{"compound": "O vacancy in the near-interface region of crystalline monoclinic HfO₂(001) on amorphous SiO₂", "system": "a-SiO₂ side, 0.6 Å from interface 2, local coordination 1 Hf + 1 Si", "method": "TASK", "remark": "one site in one model; shallow levels aren't counted", "q_stable at EF = E_VBM of monoclinic HfO₂ [e]": 2, "most stable charge state with the Fermi level at the conduction-band minimum of monoclinic HfO₂ [e]": -2}